Simulation summary

PET-OMat-S+D3(BJ) (machine-learned potential) run on monoclinic Al2In2SSe3 [#8] finished: volume = 25.9 Å³ per atom
LDA run on orthorhombic Cu2HgSe2Te2Ti [#42] finished: volume = 24.8 Å³ per atom